Simulation summary

crystal, symmetry, theory, remark, enthalpy of formation [eV atom⁻¹]
MgLaPdSi2, "I-4m2, no. 119", hybrid DFT (HSE06), doubtful: it includes the strain energy of another functional's geometry, -0.86
ZrIrP, "Pnma, no. 62", optB88-vdW, doubtful: it includes the strain energy of another functional's geometry, -1.15